Simulation summary

When Ga2MnO4 in I-4, No. 82 is calculated with DFT-r2SCAN, the net moment is 0.71 μB/atom.
When BiCu2CsCl6 in R-3, No. 148 (-3% axial strain along [0001] at fixed cross-section) is calculated with DFT (LDA), the energy relative to the unstrained cell is 2.601 meV/atom and the uniaxial stress, positive in tension is -0.933 GPa.